## gaseous MoF2⁻, sextet, anion of: molybdenum difluoride
r²SCAN-D4//ωB97X-D3(BJ) results
remark: the doublet is spin-contaminated, so the true gap may differ much; a ground state's spin is unsure
spin-state splitting E_doublet − E_sextet (electronic energies): 0.77 eV

## gaseous Mo(CO)(PMe3)⁺, sextet, cation of: carbonyl(trimethylphosphine)molybdenum
ωB97M-V//ωB97X-D3(BJ) results
remark: the doublet is spin-contaminated, so the true gap may differ much
spin-state splitting E_doublet − E_sextet (electronic energies): 0.73 eV